Simulation summary

| Formula | Symmetry | Functional | Mean electron mass [electron masses] |
|---|---|---|---|
| Cs3TeO4F | #140 | DFT-r2SCAN | 0.64 |